Relaxed structures from a DFT study of interstitial O at the Si core of the 90° Shockley partial in SiC (F-43m)

They can include metastable forms and reference structures, such as a clean host or a free molecule. Learned potentials proposed many of the starting structures, and made any amorphous part.

The defect in the dipole's cell (C288OSi288), relaxed in r2SCAN:
577
Lattice="15.0888 -15.1411 0.0158 16.9147 15.1411 -0.0209 0 0 12.3218" pbc="T T T"
C 8.437 -7.874 0.01
Si 15.603 -7.252 0.005
C 15.639 -5.361 0.014
C 20.923 -5.388 0.012
Si 22.695 -4.791 0.028
Si 12.078 -4.7 0.008
Si 17.429 -4.736 0.011
C 22.749 -2.905 0.029
C 27.836 -2.915 0.005
C 12.19 -2.811 0.02
C 17.54 -2.846 0.015
Si 14.047 -2.184 0.028
Si 19.34 -2.223 0.002
Si 16.161 0.326 0.035
C 16.312 2.217 0.021
C 27.265 2.163 -0.001
C 11.102 2.352 0.011
Si 18.103 2.846 0.008
Si 12.856 2.906 0.018
C 18.164 4.736 0.008
C 23.55 4.684 0.026
C 12.878 4.771 0.018
Si 25.35 5.338 -0.001
Si 9.345 5.39 0
Si 14.639 5.383 0.012
Si 19.956 5.356 0.007
C 9.337 7.242 0.006
C 14.635 7.259 0.011
C 19.964 7.254 0
Si 11.1 7.854 0.028
Si 16.397 7.89 0.001
Si 21.751 7.888 0
C 16.353 9.776 -0.006
C 21.719 9.79 -0.015
Si 12.819 10.357 0.007
Si 18.115 10.409 -0.014
C 14.403 -0.31 0.079
Si 23.548 2.758 0.065
C 11.075 9.715 0.052
Si 24.517 -2.324 0.171
Si 11.015 0.5 0.16
C 25.053 -0.5 0.603
Si 8.852 0.502 1.167
C 26.585 -0.491 1.31
C 13.049 -12.929 1.533
Si 14.812 -12.293 1.531
C 14.735 -10.402 1.538
C 20.031 -10.373 1.517
Si 11.126 -9.791 1.544
Si 16.505 -9.773 1.535
C 11.121 -7.87 1.541
C 16.487 -7.886 1.543
C 21.773 -7.887 1.54
Si 18.26 -7.259 1.542
Si 12.923 -7.243 1.548
C 18.289 -5.375 1.549
C 7.54 -5.291 1.537
Si 9.357 -4.648 1.506
C 20.149 -2.874 1.55
C 3.81 -2.814 1.535
C 9.403 -2.724 1.452
Si 5.596 -2.143 1.538
Si 11.339 -2.141 1.549
C 22.177 -0.385 1.496
C 5.328 -0.257 1.542
Si 3.478 0.34 1.519
Si 18.789 0.308 1.521
Si 30.168 0.316 1.492
C 3.26 2.225 1.505
C 18.978 2.199 1.542
C 8.469 2.314 1.461
Si 26.268 2.733 1.546
Si 20.806 2.805 1.54
Si 4.983 2.899 1.488
Si 10.216 2.947 1.539
C 20.851 4.71 1.545
C 26.242 4.673 1.533
C 10.225 4.795 1.549
Si 6.696 5.398 1.506
Si 17.28 5.369 1.547
C 17.288 7.26 1.542
C 22.663 7.256 1.544
Si 19.067 7.891 1.538
C 13.705 9.75 1.55
C 19.03 9.787 1.528
Si 15.452 10.396 1.534
Si 20.809 10.431 1.524
C 15.358 12.282 1.515
Si 17.096 12.931 1.507
C 16.883 14.823 1.485
Si 23.542 -7.296 1.558
Si 7.539 -7.224 1.552
C 23.537 -5.449 1.566
C 12.956 -5.342 1.556
Si 20.064 -4.759 1.552
Si 25.285 -4.839 1.629
Si 14.766 -4.726 1.558
C 14.88 -2.836 1.573
Si 21.923 -2.275 1.56
Si 26.957 -2.328 1.552
Si 16.704 -2.204 1.559
C 11.792 -0.292 1.643
C 16.98 -0.32 1.565
Si 13.541 0.333 1.597
C 13.667 2.224 1.564
Si 15.444 2.853 1.558
C 15.502 4.739 1.553
Si 22.656 5.332 1.565
Si 11.994 5.383 1.556
C 11.986 7.244 1.564
Si 13.744 7.874 1.552
C 25.257 -2.995 1.716
C 24.387 2.109 1.655
Si 23.923 0.232 1.871
C 9.108 -0.274 2.89
Si 8.593 -2.097 3.02
C 2.603 -0.309 3.036
C 29.267 -0.333 2.991
Si 0.807 0.323 3.039
Si 21.353 0.266 3.029
Si 27.395 0.268 2.954
C 5.822 2.353 3.038
Si 29.028 2.828 3.049
Si 7.581 2.947 3.003
C 7.58 4.799 3.04
C 18.008 12.294 3.048
Si 14.452 12.918 3.046
C 15.709 -12.925 3.069
Si 17.46 -12.288 3.067
C 12.045 -10.41 3.081
C 17.392 -10.404 3.074
Si 13.83 -9.775 3.079
Si 19.148 -9.767 3.07
C 8.437 -7.877 3.09
C 13.816 -7.878 3.087
C 19.129 -7.895 3.081
Si 15.603 -7.255 3.086
Si 20.892 -7.28 3.083
Si 10.228 -7.217 3.082
C 15.639 -5.366 3.095
C 20.9 -5.422 3.091
C 10.245 -5.289 3.074
Si 22.665 -4.85 3.099
Si 12.07 -4.693 3.099
Si 17.428 -4.741 3.093
Si 6.641 -4.633 3.08
C 22.674 -3.023 3.095
C 17.536 -2.854 3.098
C 27.838 -2.904 3.099
C 12.156 -2.795 3.124
C 6.632 -2.665 3.068
Si 2.848 -2.199 3.063
Si 14.021 -2.187 3.115
Si 19.329 -2.228 3.09
C 19.566 -0.34 3.075
Si 10.875 0.35 3.133
Si 16.121 0.323 3.113
Si 6.005 0.501 3.149
C 11.024 2.238 3.08
C 16.295 2.211 3.097
C 21.668 2.156 3.102
C 27.241 2.168 3.057
Si 18.097 2.839 3.085
Si 12.797 2.855 3.095
C 12.849 4.735 3.096
C 18.162 4.734 3.085
C 23.547 4.684 3.126
Si 25.351 5.335 3.081
Si 9.343 5.394 3.083
Si 14.62 5.362 3.091
Si 19.959 5.358 3.084
C 9.336 7.247 3.09
C 14.624 7.243 3.09
C 19.972 7.264 3.077
Si 11.103 7.845 3.109
Si 16.39 7.881 3.082
Si 21.766 7.907 3.079
C 11.083 9.697 3.133
C 16.348 9.769 3.073
C 21.751 9.83 3.065
Si 12.817 10.358 3.095
Si 18.111 10.405 3.065
C 14.308 -0.305 3.155
Si 23.538 2.76 3.185
Si 24.354 -2.35 3.269
C 23.848 -0.516 3.733
Si 8.09 0.52 4.217
C 22.314 -0.506 4.412
C 26.731 -0.379 4.541
Si 30.135 0.312 4.549
C 8.434 2.322 4.539
C 16.859 14.823 4.547
C 13.03 -12.933 4.609
Si 14.8 -12.297 4.61
C 14.729 -10.406 4.619
C 20.027 -10.371 4.62
Si 11.144 -9.768 4.625
Si 16.5 -9.776 4.617
C 11.13 -7.855 4.625
C 16.484 -7.889 4.626
C 21.775 -7.887 4.624
Si 18.257 -7.264 4.625
Si 23.543 -7.29 4.645
Si 7.536 -7.227 4.63
Si 12.927 -7.236 4.629
C 18.285 -5.384 4.632
C 7.535 -5.297 4.623
C 12.958 -5.337 4.639
Si 20.058 -4.775 4.631
Si 14.767 -4.727 4.638
Si 9.346 -4.648 4.626
C 20.137 -2.9 4.631
C 3.783 -2.835 4.6
C 14.877 -2.838 4.649
C 9.38 -2.722 4.628
Si 21.907 -2.333 4.618
Si 26.952 -2.272 4.629
Si 16.697 -2.208 4.639
Si 5.55 -2.146 4.591
C 5.129 -0.285 4.592
C 16.952 -0.323 4.643
Si 3.387 0.331 4.595
Si 18.755 0.311 4.616
C 3.246 2.226 4.595
C 13.635 2.221 4.645
C 18.959 2.202 4.626
Si 15.426 2.845 4.634
Si 20.783 2.818 4.625
Si 26.338 2.812 4.631
Si 4.975 2.903 4.594
Si 10.19 2.891 4.615
C 15.492 4.732 4.631
C 20.842 4.718 4.628
C 26.277 4.718 4.616
C 10.215 4.758 4.622
Si 22.648 5.342 4.646
Si 6.697 5.393 4.593
Si 11.981 5.365 4.638
Si 17.274 5.362 4.625
C 11.981 7.231 4.646
C 17.282 7.252 4.621
C 22.659 7.259 4.624
Si 13.74 7.864 4.631
Si 19.062 7.883 4.617
C 13.704 9.738 4.628
C 19.022 9.776 4.605
Si 15.448 10.393 4.611
Si 20.798 10.419 4.601
C 15.35 12.283 4.591
Si 17.086 12.929 4.582
C 23.539 -5.434 4.651
Si 25.294 -4.829 4.687
C 25.272 -2.977 4.741
Si 11.275 -2.144 4.68
Si 13.427 0.343 4.686
C 24.56 2.143 4.739
C 11.544 -0.263 4.762
Si 24.989 0.26 4.952
C 7.772 -0.26 5.9
C 15.697 -12.927 6.15
Si 17.45 -12.289 6.149
C 6.492 -2.805 6.139
Si 2.831 -2.207 6.138
Si 8.279 -2.103 6.083
C 2.549 -0.32 6.123
C 19.648 -0.343 6.111
C 29.352 -0.338 6.112
Si 0.772 0.318 6.125
Si 5.987 0.343 6.093
Si 21.523 0.256 6.053
Si 27.562 0.266 6.075
C 5.869 2.242 6.113
C 21.698 2.155 6.141
Si 29.038 2.836 6.144
Si 7.589 2.925 6.097
C 7.576 4.782 6.128
C 21.712 9.783 6.145
Si 18.105 10.4 6.143
C 17.996 12.288 6.125
Si 14.458 12.908 6.134
C 12.049 -10.406 6.164
C 17.39 -10.402 6.157
Si 13.832 -9.772 6.163
Si 19.148 -9.759 6.158
C 8.436 -7.875 6.171
C 13.817 -7.876 6.168
C 19.135 -7.883 6.167
Si 15.604 -7.254 6.168
Si 20.904 -7.266 6.167
Si 10.227 -7.217 6.169
C 15.64 -5.363 6.176
C 20.924 -5.391 6.174
C 10.246 -5.29 6.168
Si 22.695 -4.793 6.19
Si 6.58 -4.696 6.158
Si 12.071 -4.693 6.183
Si 17.43 -4.74 6.173
C 17.54 -2.85 6.175
C 22.75 -2.907 6.191
C 27.835 -2.918 6.165
C 12.161 -2.798 6.205
Si 14.02 -2.192 6.191
Si 19.34 -2.226 6.162
C 14.299 -0.31 6.192
Si 16.106 0.323 6.17
C 16.289 2.211 6.171
C 27.265 2.162 6.16
C 11.05 2.315 6.185
Si 18.09 2.84 6.163
Si 23.548 2.757 6.224
Si 12.815 2.884 6.185
C 18.156 4.73 6.166
C 23.55 4.683 6.185
C 12.859 4.753 6.181
Si 25.35 5.337 6.159
Si 9.343 5.379 6.159
Si 14.625 5.371 6.173
Si 19.951 5.351 6.166
C 9.336 7.235 6.166
C 14.626 7.248 6.171
C 19.959 7.248 6.16
Si 11.098 7.849 6.187
Si 16.389 7.881 6.161
Si 21.747 7.883 6.161
C 11.073 9.712 6.212
C 16.344 9.767 6.152
Si 12.817 10.354 6.167
Si 24.518 -2.325 6.332
Si 10.845 0.479 6.404
C 25.054 -0.5 6.764
Si 8.608 0.482 7.393
C 26.587 -0.492 7.472
C 5.158 -0.313 7.614
Si 3.396 0.322 7.646
C 8.465 2.336 7.628
C 13.045 -12.932 7.696
Si 14.808 -12.294 7.695
C 14.733 -10.404 7.701
C 20.032 -10.398 7.689
Si 11.126 -9.792 7.707
Si 16.502 -9.774 7.7
C 11.121 -7.87 7.706
C 16.487 -7.887 7.706
C 21.773 -7.898 7.705
Si 18.259 -7.259 7.707
Si 23.541 -7.302 7.718
Si 7.535 -7.229 7.71
Si 12.923 -7.243 7.71
C 23.536 -5.453 7.726
C 18.289 -5.376 7.712
C 7.524 -5.299 7.699
C 12.956 -5.34 7.719
Si 20.064 -4.761 7.714
Si 14.766 -4.726 7.718
Si 9.328 -4.609 7.691
C 20.149 -2.875 7.709
C 3.756 -2.85 7.683
C 14.878 -2.833 7.726
C 9.322 -2.622 7.663
Si 21.924 -2.277 7.72
Si 26.958 -2.329 7.713
Si 5.517 -2.192 7.672
Si 16.701 -2.205 7.712
Si 11.301 -2.114 7.747
C 22.177 -0.386 7.655
C 16.961 -0.319 7.696
Si 18.78 0.308 7.666
Si 30.162 0.314 7.659
C 3.251 2.216 7.665
C 13.669 2.231 7.723
C 18.973 2.197 7.695
Si 26.268 2.733 7.707
Si 20.804 2.802 7.697
Si 4.991 2.865 7.655
Si 10.213 2.944 7.71
Si 15.445 2.854 7.714
C 15.5 4.739 7.712
C 20.848 4.706 7.703
C 26.241 4.673 7.694
C 10.224 4.793 7.715
Si 22.654 5.327 7.724
Si 6.696 5.383 7.673
Si 11.992 5.384 7.72
Si 17.277 5.365 7.706
C 11.984 7.244 7.725
C 22.659 7.248 7.704
C 17.28 7.253 7.702
Si 13.742 7.873 7.713
Si 19.057 7.879 7.697
C 13.702 9.749 7.71
C 19.01 9.77 7.686
Si 15.449 10.394 7.693
Si 20.783 10.403 7.681
C 15.353 12.279 7.676
Si 17.089 12.927 7.667
C 16.872 14.82 7.656
Si 25.284 -4.841 7.79
C 11.766 -0.264 7.832
Si 13.537 0.342 7.751
C 24.387 2.109 7.815
C 25.257 -2.997 7.877
Si 23.923 0.232 8.03
C 7.7 -0.243 8.951
Si 5.979 0.348 9.115
Si 27.395 0.268 9.118
C 15.709 -12.928 9.232
Si 17.462 -12.295 9.228
C 12.045 -10.413 9.242
C 17.392 -10.41 9.236
Si 13.83 -9.776 9.241
Si 19.15 -9.777 9.233
C 13.817 -7.88 9.246
C 19.13 -7.901 9.244
Si 15.603 -7.255 9.247
Si 20.892 -7.284 9.245
Si 10.224 -7.21 9.241
C 10.238 -5.272 9.232
Si 6.579 -4.699 9.238
C 6.487 -2.813 9.219
Si 2.836 -2.211 9.225
Si 19.328 -2.226 9.247
Si 8.268 -2.077 9.173
C 2.604 -0.318 9.211
C 19.559 -0.338 9.226
C 29.268 -0.334 9.16
Si 0.808 0.319 9.211
Si 21.35 0.267 9.185
C 5.867 2.24 9.186
C 27.24 2.168 9.22
Si 18.104 2.84 9.242
Si 29.028 2.826 9.211
Si 7.592 2.917 9.17
C 18.163 4.731 9.244
C 7.578 4.777 9.212
Si 19.955 5.349 9.244
Si 25.35 5.335 9.242
Si 9.34 5.392 9.246
C 19.96 7.247 9.238
Si 16.393 7.886 9.243
Si 21.747 7.881 9.239
C 16.346 9.77 9.235
C 21.709 9.78 9.224
Si 18.106 10.401 9.226
C 18 12.29 9.211
Si 14.453 12.917 9.209
C 8.435 -7.876 9.25
C 15.641 -5.363 9.254
C 20.9 -5.425 9.253
Si 22.665 -4.851 9.259
Si 12.068 -4.686 9.259
Si 17.428 -4.738 9.252
C 22.673 -3.024 9.256
C 27.838 -2.903 9.261
C 12.163 -2.79 9.278
C 17.536 -2.849 9.253
Si 14.034 -2.178 9.271
C 14.36 -0.299 9.29
Si 16.15 0.327 9.256
C 16.31 2.216 9.251
C 21.666 2.155 9.26
C 11.1 2.321 9.259
Si 23.537 2.759 9.345
Si 12.859 2.907 9.266
C 23.546 4.683 9.286
C 12.874 4.769 9.261
Si 14.638 5.381 9.254
C 9.333 7.245 9.251
C 14.631 7.255 9.252
Si 11.101 7.845 9.27
C 11.082 9.697 9.294
Si 12.817 10.358 9.256
Si 24.353 -2.35 9.43
Si 11.207 0.494 9.418
C 23.846 -0.516 9.893
O 9.794 -0.053 9.918
Si 8.4 0.477 10.516
C 22.31 -0.505 10.571
C 9.329 -2.664 10.742
C 26.729 -0.379 10.703
C 5.249 -0.295 10.726
Si 3.453 0.325 10.744
Si 30.144 0.312 10.718
C 3.266 2.216 10.748
C 8.462 2.312 10.713
Si 5.004 2.863 10.738
Si 17.094 12.931 10.749
C 16.877 14.823 10.723
C 13.034 -12.934 10.772
Si 14.805 -12.299 10.772
C 14.73 -10.407 10.78
C 20.038 -10.398 10.769
Si 11.144 -9.769 10.783
Si 16.501 -9.777 10.777
C 11.132 -7.857 10.778
C 16.484 -7.889 10.785
C 21.775 -7.892 10.786
Si 18.256 -7.262 10.783
Si 23.542 -7.289 10.806
Si 7.535 -7.23 10.792
Si 12.928 -7.237 10.786
C 18.284 -5.381 10.791
C 23.539 -5.434 10.812
C 7.524 -5.304 10.779
C 12.963 -5.34 10.79
Si 20.057 -4.772 10.79
Si 25.294 -4.828 10.849
Si 14.769 -4.723 10.795
Si 9.331 -4.619 10.768
C 20.134 -2.897 10.79
C 3.773 -2.842 10.768
C 14.887 -2.832 10.804
Si 21.905 -2.332 10.778
Si 26.952 -2.272 10.791
Si 5.539 -2.187 10.756
Si 16.705 -2.2 10.797
Si 11.321 -2.1 10.823
C 16.969 -0.315 10.801
Si 18.764 0.314 10.775
C 13.698 2.24 10.809
C 18.965 2.205 10.787
Si 20.786 2.818 10.787
Si 26.337 2.812 10.793
Si 10.224 2.927 10.787
Si 15.466 2.861 10.799
C 15.511 4.746 10.794
C 20.843 4.718 10.789
C 26.277 4.718 10.777
C 10.222 4.781 10.787
Si 22.648 5.34 10.808
Si 6.7 5.387 10.754
Si 11.994 5.382 10.802
Si 17.286 5.369 10.787
C 11.985 7.243 10.808
C 17.286 7.257 10.783
C 22.656 7.254 10.785
Si 13.745 7.872 10.793
Si 19.063 7.882 10.778
C 13.707 9.744 10.79
C 19.018 9.775 10.768
Si 15.452 10.398 10.774
Si 20.791 10.408 10.763
C 15.356 12.287 10.756
C 25.272 -2.976 10.902
Si 13.612 0.348 10.881
C 24.558 2.144 10.9
C 11.885 -0.258 10.962
Si 24.986 0.26 11.113
C 7.845 -0.27 12.142
Si 21.523 0.257 12.217
Si 27.562 0.267 12.235
C 15.711 -12.927 12.309
Si 17.464 -12.292 12.304
C 12.049 -10.405 12.324
C 17.395 -10.404 12.313
Si 13.832 -9.772 12.323
Si 19.151 -9.76 12.306
C 13.817 -7.875 12.327
C 19.136 -7.883 12.319
Si 20.903 -7.262 12.325
Si 10.23 -7.22 12.317
C 10.253 -5.299 12.3
Si 6.588 -4.693 12.319
C 6.51 -2.801 12.305
Si 2.859 -2.201 12.311
Si 8.308 -2.129 12.256
C 2.636 -0.311 12.297
C 19.649 -0.34 12.277
C 29.352 -0.337 12.273
Si 0.816 0.322 12.291
Si 6.073 0.359 12.273
C 5.885 2.248 12.279
C 21.698 2.156 12.304
Si 29.039 2.837 12.304
Si 7.601 2.927 12.26
C 7.583 4.783 12.291
C 18.015 12.299 12.294
Si 14.46 12.91 12.296
